First-principles data

Calculations on Nb4AsP3 (space group Pmm2) (+2% biaxial strain in the (001) plane, other dimensions held) with r2SCAN meta-GGA yield a density of states within about 0.2 eV of the Fermi level of 0.135 states/eV per atom, an energy relative to the unstrained cell of 17.98 meV/atom and a mean in-plane stress, positive in tension of 8.708 GPa.

With r2SCAN+rVV10, we obtain for simple cubic As a density of states within about 0.2 eV of the Fermi level of 0.377 states/eV per atom and a mean Fermi velocity of 17.15 10⁵ m/s.

Calculations on TaTiSi2 (space group P-6m2, No. 187) (uniaxially strained by +2.4% along [001], zero transverse strain) with revPBE yield a density of states within about 0.2 eV of the Fermi level of 0.465 states/eV per atom and a mean Fermi velocity of 6.073 10⁵ m/s.

With revPBE, we obtain for Co3ScB2 (space group P6/mmm, No. 191) a density of states within about 0.2 eV of the Fermi level of 0.561 states/eV per atom.